Computed values

gaseous BF3(SMe2)⁺, doublet, in loosely held pieces, cation of: (dimethyl sulfide)trifluoroboron by ωB97X-D3(BJ) -> Hirshfeld atomic charge of B 0.45 e, least positive Hirshfeld partial charge among the fluorine atoms -0.15 e, most positive Hirshfeld charge on a single F atom -0.12 e, spin population (Hirshfeld) of the boron atom 0.00, minimum F atomic spin population (Hirshfeld) 0.00, highest Hirshfeld spin population among the fluorine atoms 0.01
interstitial Si atom in the vicinity of the SiO2/Si3N4 interface, 6.6 Å into the amorphous Si3N4 from interface 2, bonded to 4 N at charge +4, bonded to 1 H + 2 N + 1 Si at charge -2 by hybrid DFT (HSE06) (remark: one site in one model; this method missed its lab check) -> Fermi contact coupling of 29Si at the atom carrying the most spin, charge state -1 -421.3 MHz
reaction Ti(CH3NCH2)(N(CH3)2)3* → Ti(N(CH3)2)3* + CH3NCH2* on Si-terminated C54-TiSi2(111) by RPBE//rev-vdW-DF2 (remark: this method puts whole depositions too far uphill) -> ΔE_rxn (species adsorbed separately) -0.48 eV
TS2 for Si–O cleavage in Si(OSiH3)(OH)2-OH (SiO2 cluster model) by HF + H3O⁺ in water, 3 further explicit waters, etchant at 1 mol/L, its parts already together, associative path; at this point: Si-O breaks by B3LYP-D4/C-PCM -> Si-O bond distance (bond to the leaving group) 2.309 Å, abs(ν_imag) 154 cm^-1
Al-terminated θ-CuAl2(110) with 4.3 O atoms per nm², deposited at random and annealed, mean of 2 samples, cut with its top layer 1.35 Å above the next (Al) layer, termination variant 1, 163 Å² surface cell by DFT (r2SCAN) -> mean interatomic distance of bonded Al–O pairs linking added atoms and substrate 1.83 Å
low-density non-crystalline InGaZnO4 (mass density 4.75 g/cm³), nearest metal to an H on metal at interstitial H (charge -1) by LAK on r2SCAN geometries (remark: such values missed their lab check; a learned potential made the glass; some sites aren't minima in HSE06; some sites include a lasting rearrangement of the glass; most sites probably have a lower form) -> ⁷¹Ga QCC magnitude (C_Q), avg. of 15 sites where the metal is Ga 25.5 MHz, ⁷¹Ga nuclear quadrupole coupling constant C_Q (smallest absolute value, 15 sites with Ga in that position) 13.9 MHz, maximum absolute ⁷¹Ga quadrupolar coupling constant C_Q among 15 sites where that atom is Ga 37.1 MHz, standard deviation (1σ) of the magnitude of the ⁷¹Ga quadrupolar coupling constant C_Q over 15 sites where that atom is Ga 8.0 MHz, size of the quadrupole coupling C_Q of ⁷¹Ga (mean over the 11 sites where it's bonded to 3 O and 1 H) 26.1 MHz, size of the quadrupole coupling C_Q of ⁷¹Ga (mean over the 4 sites where it's bonded to 4 O and 1 H) 24.1 MHz
wurtzite AlN with Y on 8.33% of the cation sites, with the dopants filling whole columns along c, stress-free, Al44Y4N48 cell by r2SCAN+rVV10 (remark: not checked against measurements) -> a 3.161 Å, c 5.028 Å
amorphous In-Ga-Zn oxide (In:Ga:Zn = 2:1:1), Zn atom (neighbours O at 1.84, 1.87 and 1.98 Å; nearest metal Zn at 2.87 Å; 2.41 Å from the defect) at an O vacancy (charge +2; the missing O was bonded to 2 In, 1 Ga and 1 Zn; nearest metals In at 2.1 Å, Zn at 2.4 Å, Ga at 2.4 Å, In at 2.7 Å and In at 3.5 Å) by DFT (r2SCAN) (remark: not checked against measurements; a learned potential made the glass; the structure isn't a minimum in HSE06; without the cell's charged background, about 0.2 eV higher per unit of positive charge; with the core hole its sign may differ) -> initial-state ΔBE(Zn 1s) vs. the Zn mean in the defect-free film 0.75 eV, initial-state contribution to the Zn 1s binding energy shift, referenced to the same atom with no defect present 1.21 eV
antiparallel bilayer of ZrSe2 on GaSe midway between AbbA BaC and AbbA CbA stacking, stacking written from the bottom layer up, anion sites capitalized, lattice mismatch fully accommodated by strain by DFT (LDA) (remark: not checked against measurements) -> ΔE_stack w.r.t. AbbA BaC 0.95 meV per unit cell, van der Waals gap (distance between facing atomic planes) 3.088 Å, electrostatic potential step Δφ across the slab (vacuum above minus below) -132.5 mV
single adatom of Ru on the Cu(111) substrate capped with one pseudomorphic Rh layer by DFT (PBEsol) (remark: the same calculation in r2SCAN+rVV10 missed its lab check on metal adatoms; functionals disagree on its spin; the added element's arrangement is assumed) -> adsorption energy relative to the free atom (negative = bound) -5.196 eV
Mn–In pair (neutral atoms, isolated), lowest-energy state found, μ > 0 for In(δ+) polarity by scalar-relativistic r2SCAN -> dipole moment with the atoms 0.7 Å apart -1.30 D, dipole moment with the atoms 0.8 Å apart -1.33 D, dipole moment with the atoms 0.9 Å apart -1.32 D, dipole moment with the atoms 1 Å apart -2.20 D, dipole moment with the atoms 1.1 Å apart -1.74 D, dipole moment with the atoms 1.2 Å apart -2.02 D
a-In–Ga–Zn–O with cation ratio In:Ga:Zn = 1:3:2, O atom (neighbours Ga at 1.92 Å (which has 4 O), Ga at 1.99 Å (4 O), Ga at 2.07 Å (5 O), Zn at 2.16 Å (4 O)), quenched, defect-free, sample ID 5 by r2SCAN ΔSCF (remark: not checked against measurements; a learned potential made the glass) -> ΔE_B(O 1s) with respect to the pristine-film O average 0.67 eV
Ru(0001), with a full layer of H in fcc hollows, N atom (in C6H19N2Si, which has no bond to the surface; bonded to H, 2 C and Si) of reacted SiMe2(NMe2)2 (turned into C6H19N2Si (with H from the slab, with no bond to the surface)), coverage 0.99 per nm² by r2SCAN+rVV10 (remark: other products may be lower) -> d_N-H 1.05 Å, d_N-C 1.49 Å, d_N-Si 1.89 Å, height above the topmost non-hydrogen atom of the adsorbate-free surface 3.5 Å
gaseous IrOF2, name: difluorooxoiridium by binary-encounter-Bethe (BEB) theory on Hartree-Fock orbitals with an ωB97M-V threshold (remark: not checked against measurements; Hartree-Fock's electronic state may differ from DFT's) -> ⟨σ_ion v⟩ for Maxwellian electrons at kT_e = 2 eV 4.9e-17 m³/s, ⟨σ_ion v⟩ for Maxwellian electrons at kT_e = 3 eV 5.5e-16 m³/s, ⟨σ_ion v⟩ for Maxwellian electrons at kT_e = 5 eV 4.9e-15 m³/s, ⟨σ_ion v⟩ for Maxwellian electrons at kT_e = 10 eV 3.4e-14 m³/s
gas-phase dissociative electron attachment e⁻ + GaCl2(NHtBu) → GaCl(NHtBu)⁻ + Cl by r2SCAN-D4//ωB97X-D3(BJ) (remark: not checked against measurements) -> E_th (thermochemical, 0 K) 2.05 eV
reaction MoH2(EtCp)2* + H* → MoH2(EtCp)* + EtCpH* on Mo(110), EtCpH: 1-ethylcyclopentadiene by RPBE//rev-vdW-DF2 (remark: this method puts whole depositions too far uphill) -> ΔE_rxn (species adsorbed separately) 0.12 eV
4H-SiC(0001) with each surface Si atom singly terminated by hydrogen, band of the Si-H stretch of SiH bonded to three C (5 modes per cell) at the reacting site before the step Si-H* + HfCl4 → Si-HfCl3* + HCl, 1.0 nm² supercell by DFT (PBEsol) (remark: not checked against measurements; rough, from few k-points) -> IR intensity per cell summed over both in-plane directions 0.0 km/mol
the transition state of the gas-phase oxidative addition Pt(acac)2 + HCl → PtH(acac)2Cl, singlet path; acac: acetylacetonate by ωB97X-D3(BJ) -> length of the Cl-H bond being cleaved 4.74 Å, Mayer bond order (MBO) of the Cl–H bond being broken 0.00, incipient Pt–Cl bond distance 4.43 Å, Pt–Cl Mayer bond order (forming bond) 0.07, incipient Pt–H bond distance 1.50 Å, Pt–H Mayer bond order (forming bond) 0.95
an isolated pair of neutral F and Rh atoms, lowest electronic state found, relative to the separate atoms by scalar-relativistic Hartree-Fock (remark: not checked against measurements) -> interaction energy at a separation of 1.1 Å 32.12 eV, interaction energy at a separation of 1.2 Å 19.00 eV, interaction energy at a separation of 1.3 Å 10.82 eV, interaction energy at a separation of 1.4 Å 5.505 eV, interaction energy at a separation of 1.5 Å 2.278 eV, interaction energy at a separation of 1.6 Å 0.313 eV
scission of CH3CHCH* into CH2CHCH* and H* on Si-terminated MnP-type RhSi(011) (cell axes ordered b < a < c) by optB88-vdW//rev-vdW-DF2 (remark: the same calculation in rev-vdW-DF2 missed its lab check) -> reaction barrier measured from the adsorbed reactant 0.95 eV
SiO2 (space group #152), α-quartz type, equibiaxial tensile strain in the (10-10) plane, relaxed along the plane normal by DFT (r2SCAN) -> mean in-plane true stress σ_∥ (biaxial ε = 6.2%) 7.70 GPa, mean in-plane true stress σ_∥ (biaxial ε = 6.5%) 8.21 GPa, mean in-plane true stress σ_∥ (biaxial ε = 7%) 9.32 GPa, mean in-plane true stress σ_∥ (biaxial ε = 8%) 11.4 GPa, mean in-plane true stress σ_∥ (biaxial ε = 10%) 15.5 GPa, mean in-plane true stress σ_∥ (biaxial ε = 12%) 19.4 GPa
initially bare Si(100), with buckled dimers (p(2×2)), after adding 13.5 F per nm², one impact of a neutral 25 eV Ar atom, incident along the normal, on a line that passes 1.99 Å from F 0.9 Å above the top and 1.23 Å from F 0.2 Å below the top, slab at 0 K, depths below the host's highest atom, negative above it by r2SCAN molecular dynamics (remark: one trajectory, not a mean) -> projectile–nearest-atom separation at 32.7 fs 1.93 Å, projectile–nearest-atom separation at 40.5 fs 2.08 Å, projectile–nearest-atom separation at 89.6 fs 2.39 Å, projectile–nearest-atom separation at 161.6 fs 2.52 Å, projectile–nearest-atom separation at 215.6 fs 3.36 Å, projectile–nearest-atom separation at 269.6 fs 3.59 Å
Ir (space group Fm-3m), (401) surface, unreconstructed, vicinal to (100) by r2SCAN+rVV10 on rescaled PBEsol geometries (remark: not checked against measurements) -> surface energy γ 3.69 J m⁻²
CH2NCH2* → CH2N* + CH2* step on the Si-terminated PtSi(011) surface, indexed with b < a < c by RPBE//rev-vdW-DF2 -> reaction barrier measured from the adsorbed reactant 0.88 eV
orthorhombic Hf0.5Zr0.5O2(100)/amorphous SiO2 stack, Hf atom (bonded to 6 O at 2.05 to 2.28 Å and 1 Si at 2.99 Å; 2.0 Å from the defect's centre; 1.4 Å into the orthorhombic Hf0.5Zr0.5O2 from the interface) at an O vacancy (charge 0; 0.3 Å into the orthorhombic Hf0.5Zr0.5O2 from the interface) in a stack by HSE06 ΔSCF (remark: atoms' shifts narrowly missed their lab check; one small model of the interface; the alloy is an ordered stand-in; the frozen core made Hf's shifts 21% too large in test molecules) -> core-level Hf 4f binding-energy shift (relative to the mean line inside the orthorhombic Hf0.5Zr0.5O2 without the defect) 0.01 eV
sphalerite-structure Al0.67Sc0.33N:B (16.7 at.% of cations), zero stress, one Al24Sc16B8N48 special quasirandom structure (SQS) by DFT (PBEsol) (remark: not checked against measurements) -> a 4.456 Å
bare W(110) surface, ordered monolayer of the thiol C11H24S (R-SH → RS* + ½ H2, R = undecyl), 3.54 molecules/nm², 1 per cell by BEEF-vdW on rev-vdW-DF2 geometries (remark: not checked against measurements) -> reaction energy per molecule relative to the uncoated surface and gas-phase molecules (negative = favorable) -2.87 eV, bare-surface work function Φ_0 5.05 eV
β-Ga2O3 (space group C2/m) doped with 6.3×10²⁰ cm⁻³ Mo substituting for 1.67% of the Ga, ordered neutral dopants, site CN = 6 (O neighbors), undoped-host lattice (r2SCAN), w/o SOC by DFT (r2SCAN) (remark: not checked against measurements; one dopant per cell can't show mixed charge states) -> number of free carriers each dopant contributes to the host bands 0.00
a-Si3N4 with 4.3 NH2/nm² and 4.3 NH/nm², bis(ethylcyclopentadienyl)ruthenium adsorbed, in-plane cell area 1.16 nm², pressure of the gas 10 Pa by transition-state theory on rev-vdW-DF2//r2SCAN+rVV10 (remark: not checked against measurements; crowded by its periodic images; one patch of a glass that a learned potential made; the slab has a lower form) -> log10 of the equilibrium fractional coverage by the intact molecule at 250 °C, ignoring reactions -6.8
diamond (C), sulfur on a lattice site, charge 0, atom: C with 3 C at 1.44 to 1.55 Å and 1 S at 1.71 Å, 1.7 Å from the defect by HSE06 ΔSCF on r2SCAN geometries (remark: such values missed their lab check) -> C 1s core-electron binding energy shift (ΔCEBE) relative to the pristine lattice -1.56 eV
gas-phase reaction RuCl3 + SiH4 → RuHCl2 + SiH3Cl by ωB97M(2)//PBE0-D3(BJ) (remark: not checked against measurements; the reactants first form a complex; oxidative addition wasn't searched) -> single-step enthalpy of the transition state relative to separated reactants at 298 K -17.0 kJ mol⁻¹
gaseous Hf(O)H2, name: dihydridooxohafnium by ωB97M-V//ωB97X-D3(BJ) -> energy change on relaxation and rearrangement of the cation after vertical ionization -3.30 eV, energy change of the anion on relaxation from the neutral geometry -0.02 eV